{"formula": "dimerized Si(100)-(2×1) slab bearing one NH2 per dimer along one side of the row and one H per dimer along the other", "case": "reaction NH2* + aniline → NHPh* + NH3, 1.18 nm² cell", "xc": "rev-vdW-DF2//r²SCAN+rVV10", "remark": "r2SCAN+rVV10 missed its lab check on barriers", "transition-state energy relative to the adsorbed state [eV]": 1.38, "transition-state energy relative to the separated reactants [eV]": 0.74}
{"formula": "α-cristobalite SiO2(101) surface with 4.9 single silanols/nm²", "case": "etch step (*NH)2(*O)SiF + H2O(g) → (*NH)2SiF(OH) + *OH (H2O breaking the Si-O back bond; NH in place of two of the site's O neighbours), 1.63 nm² cell", "xc": "r²SCAN+rVV10", "remark": "this method missed its lab check on barriers", "ΔE‡ relative to the adsorbed reactants [eV]": 1.93, "transition-state energy relative to the separated reactants [eV]": 1.22, "E_a,rev [eV]": 1.09}